Simulation summary

hybrid DFT (HSE06) predicts that a Se substitutional on Br in Br1 P1 Zn2 (P-4m2) (on 1 of 8 sublattice sites) has a theoretical largest energy gap near the Fermi level of 2.281 eV and a theoretical E_gap (HOMO-LUMO) of 0.000 eV.

DD-r²SCANH predicts that Al1 As2 Ga7 Sb6 (Cm) has a theoretical largest energy gap near the Fermi level of 0.832 eV and a theoretical E_gap (HOMO-LUMO) of 0.832 eV.

DD-RSH-CAM predicts that P substituting for Sb in InAl3As2Sb2 (P-4m2) (1 in 8) has a theoretical largest energy gap near the Fermi level of 1.496 eV and a theoretical E_gap (HOMO-LUMO) of 1.496 eV.

r²SCAN+D3(BJ) predicts that neutral antisite Ga on the Al sublattice (site 2 of 3) in Al3 Ga4 N8 Sc1 (Cm) (32-atom host supercell) has a theoretical largest energy gap near the Fermi level of 3.168 eV and a theoretical E_gap (HOMO-LUMO) of 3.168 eV.